{"compound": "tetragonal Nb2ScSi2", "space_group": "#127", "method": "optB88-vdW", "volume [Å³ per atom]": 16.6}